DFT results

r2SCAN predicts that WSnS₂Te₂ [Cm, #8] has a density of states within about 0.2 eV of the Fermi level of 0.328 states/eV per atom.

r2SCAN+SOC predicts that a Ta₂VMo₃(1 0 1) slab [P4/mmm, #123] (9.0 Å film) has a density of states within about 0.2 eV of the Fermi level of 0.828 states/eV per atom.

PBEsol predicts that the (001) surface of Pd2InSb [P21/c] (12.3 Å film) has a density of states within about 0.2 eV of the Fermi level of 0.399 states/eV per atom.

N12 predicts that YRh2Sn [P63/mmc] has a density of states within about 0.2 eV of the Fermi level of 0.746 states/eV per atom.

HSE06 gives a Sc₄PtAu₂Zn(112̄0) slab [R3̄m, #166] (4.7 Å film) a density of states within about 0.2 eV of the Fermi level of 0.572 states/eV per atom.

HSE06 gives a Sc₄AsTe₃(1 0 0) slab [I4/mmm, #139] (14.2 Å film) a density of states within about 0.2 eV of the Fermi level of 0.480 states/eV per atom.

r2SCAN gives a (10-11) film of Au4InGa2 (about 11 Å thick (on the ordered crystal's own axes), with Sn for the outermost Ga) a density of states within about 0.2 eV of the Fermi level of 0.357 states/eV per atom.

mBEEF gives Y4ZnAl [P4/mmm] a density of states within about 0.2 eV of the Fermi level of 0.996 states/eV per atom.

BEEF-vdW predicts that a (101) surface slab of Mg₂Pt₄Pd₂B (about 9 Å thick ({111} on the underlying cubic axes), with Cd for the outermost Mg) (remark: doubtful) has a density of states within about 0.2 eV of the Fermi level of 0.499 states/eV per atom.

r2SCAN+SOC predicts that a CaMgLa₂(1 1 0) slab [P4mm, #99] (10.4 Å film) has a density of states within about 0.2 eV of the Fermi level of 1.191 states/eV per atom.

PBEsol predicts that a PtAg₈(0 0 1) slab [I4/mmm, #139] (4.0 Å film) (remark: doubtful) has a density of states within about 0.2 eV of the Fermi level of 0.284 states/eV per atom.

PBEsol+SOC gives a half-Heusler DyPtSb(1 1 0) slab (4.6 Å film) a density of states within about 0.2 eV of the Fermi level of 2.874 states/eV per atom, a largest spin moment on one atom of 4.481 μB and a largest orbital moment on one atom, in size of 2.922 μB.

PBEsol predicts that the (001) surface of Sr8Ag [I4/mmm] (8.8 Å film) (remark: doubtful) has a density of states within about 0.2 eV of the Fermi level of 1.139 states/eV per atom.

LDA gives a (010) surface slab of WPt₃Ni (about 14 Å thick (on the ordered crystal's own axes), with Au for the outermost Pt) a density of states within about 0.2 eV of the Fermi level of 0.836 states/eV per atom.

LDA predicts that TiRhCoZn [F-43m] has a density of states within about 0.2 eV of the Fermi level of 0.209 states/eV per atom and a mean Fermi velocity of 3.641 10⁵ m/s.

r2SCAN+rVV10 gives an YMnFeGe₂(1 0 0) slab [I4̄m2, #119] (5.8 Å film) a density of states within about 0.2 eV of the Fermi level of 0.457 states/eV per atom, a spin polarisation near the Fermi level of 17.03 % and a largest spin moment on one atom of 3.750 μB.